Calculated properties

HSE06 hybrid DFT run on Rh1 S1 Sn1 (P-1, No. 2), selenium dopant on a sulfur site (Se_S), 1 in every 12 substituted (remark: doubtful: it includes the strain energy of another functional's geometry) finished: substitutional energy = 0.11 eV
PET-OMAD-S (machine-learned potential) run on Ir1 Mg4 Zn1 (I4/m, No. 87), silver dopant on an iridium site (Ag_Ir), 1 in every 10 substituted finished: substitutional energy = 0.82 eV
r2SCAN meta-GGA run on MgMo2O5 (Cmcm), S substituting for O (next to 1 Mg and 3 Mo), 1 in 30 (remark: doubtful: the cells may differ in a second way, such as a distortion that only some of them made, so their differences needn't come from the stated change) finished: substitutional energy = 2.13 eV
HSE06 hybrid DFT run on Al4 La1 Pd2 Si1 (P4/nmm, No. 129), copper dopant on a silicon site (Cu_Si), 1 in every 4 substituted (remark: doubtful) finished: substitutional energy = 1.30 eV
mBEEF run on O7 Sc2 V2 (C2/m, No. 12), titanium dopant on a scandium site (Ti_Sc), 1 in every 6 substituted (remark: doubtful: it includes the strain energy of another functional's geometry) finished: substitutional energy = 1.71 eV
HSE06 hybrid DFT run on TiRh3 (Pm-3m), Sc substituting for Ti, 1 in 8 finished: substitutional energy = 0.24 eV
r2SCAN+rVV10+SOC run on Mo3 Te4 (R-3, No. 148), silver dopant on a molybdenum site (Ag_Mo), 1 in every 12 substituted (remark: doubtful: it includes the strain energy of another functional's geometry) finished: substitutional energy = 1.53 eV
DFT (PBEsol) run on Al10 Nb3 Ti3 (Cmmm, No. 65), hafnium dopant on a niobium site (Hf_Nb) (next to 12 Al), 1 in every 6 substituted finished: substitutional energy = -0.23 eV
DFT (PBEsol) run on Ge1 Ta1 Ti1 (P31m, No. 157), niobium dopant on a titanium site (Nb_Ti), 1 in every 9 substituted finished: substitutional energy = 0.84 eV
optB88-vdW run on TaMo6 (R-3), Pb substituting for Ta, 1 in 5 (remark: doubtful: it includes the strain energy of another functional's geometry) finished: substitutional energy = 3.46 eV
PET-OMat-S (machine-learned potential) run on N2 Sc4 Te3 (Pnma, No. 62), yttrium dopant on a scandium site (Y_Sc) (9-fold site), 1 in every 16 substituted finished: substitutional energy = -0.13 eV
r2SCAN meta-GGA run on tetragonal SrTiO3 (I4/mcm), Si substituting for O (4-fold site), 1 in 24 finished: substitutional energy = 10.88 eV
r2SCAN+rVV10 run on Al1 Lu1 O3 (Imma, No. 74), lead dopant on an aluminum site (Pb_Al), 1 in every 8 substituted finished: substitutional energy = 10.03 eV
DFT (PBEsol) run on ordered AlAs0.75Sb0.25 (Cm, No. 8), gallium dopant on an aluminum site (Ga_Al) (site 3 of 6), 1 in every 24 substituted finished: substitutional energy = 0.30 eV
DFT (PBEsol) run on ordered Cd0.25Zn0.75Se (Pmm2, No. 25), indium dopant on a zinc site (In_Zn) (site 2 of 2), 1 in every 12 substituted finished: substitutional energy = 1.29 eV
r2SCAN meta-GGA run on Se2 Te1 Y2 (Immm, No. 71), iodine dopant on a tellurium site (I_Te), 1 in every 7 substituted finished: substitutional energy = 0.45 eV
HSE06 hybrid DFT run on Cu2 Hg1 Sn1 Te4 (I-42m, No. 121), ruthenium dopant on a copper site (Ru_Cu), 1 in every 8 substituted (remark: doubtful: it includes the strain energy of another functional's geometry) finished: substitutional energy = 2.25 eV
DFT-LDA run on Br6 Po1 Rb2 (Fm-3m, No. 225), tellurium dopant on a polonium site (Te_Po), 1 in every 4 substituted (remark: doubtful: it includes the strain energy of another functional's geometry) finished: substitutional energy = 0.35 eV
HSE06 hybrid DFT run on Hf3 Si2 (P4/mbm, No. 127), nickel dopant on a silicon site (Ni_Si), 1 in every 12 substituted finished: substitutional energy = 1.78 eV
DFT (PBEsol) run on Al1 Ca2 Ga3 Ir4 (P-4m2, No. 115), zinc dopant on a gallium site (Zn_Ga) (4-fold site), 1 in every 12 substituted finished: substitutional energy = 0.75 eV
r2SCAN+rVV10 run on Cr1 O4 Sc1 (Cmcm, No. 63), molybdenum dopant on a chromium site (Mo_Cr), 1 in every 6 substituted (remark: doubtful: it includes the strain energy of another functional's geometry) finished: substitutional energy = -1.03 eV
r2SCAN meta-GGA run on YInO3 (P63cm), Gd substituting for Y (site 2 of 2), 1 in 6 finished: substitutional energy = 0.37 eV
HSE06 hybrid DFT run on CaLa3Ti4O12 (Pm), S substituting for O (site 7 of 8), 1 in 24 (remark: doubtful: the cells may differ in a second way, such as a distortion that only some of them made, so their differences needn't come from the stated change) finished: substitutional energy = 4.31 eV
SG4 run on Sc5Si3 (P63/mcm), Cd substituting for Sc (15-fold site), 1 in 20 (remark: doubtful: it includes the strain energy of another functional's geometry) finished: substitutional energy = 1.42 eV
DFT (PBEsol) run on Ba1 Bi1 P2 Pd4 (P4/mmm, No. 123), arsenic dopant on a bismuth site (As_Bi), 1 in every 4 substituted finished: substitutional energy = -0.08 eV
GAM run on Ba1 Ga4 O7 (C2/c, No. 15), sulfur dopant on an oxygen site (S_O) (site 3 of 4), 1 in every 14 substituted (remark: doubtful: it includes the strain energy of another functional's geometry) finished: substitutional energy = 2.16 eV
DFT-LDA run on Chevrel-phase Mo3Se4, silver dopant on a molybdenum site (Ag_Mo), 1 in every 12 substituted (remark: doubtful: it includes the strain energy of another functional's geometry) finished: substitutional energy = 1.66 eV
r2SCAN+rVV10 run on beta-Y2Si2O7 (C2/m, No. 12), molybdenum dopant on an yttrium site (Mo_Y), 1 in every 6 substituted finished: substitutional energy = 6.41 eV
OFR2 run on Ti2NbSn (P4/mmm), Ta substituting for Ti, 1 in 16 (remark: doubtful: it includes the strain energy of another functional's geometry) finished: substitutional energy = 0.38 eV
r2SCAN meta-GGA run on C1 Cr3 Nb3 (Fd-3m, No. 227), scandium dopant on a niobium site (Sc_Nb), 1 in every 12 substituted finished: substitutional energy = 0.62 eV
DFT (PBEsol) run on Ba1 Ca1 Hf2 O6 (Imm2, No. 44), nitrogen dopant on an oxygen site (N_O) (site 2 of 3), 1 in every 18 substituted finished: substitutional energy = 5.53 eV
HSE06 hybrid DFT run on Nb1 S1 (P3m1, No. 156), tin dopant on a niobium site (Sn_Nb), 1 in every 18 substituted finished: substitutional energy = 3.90 eV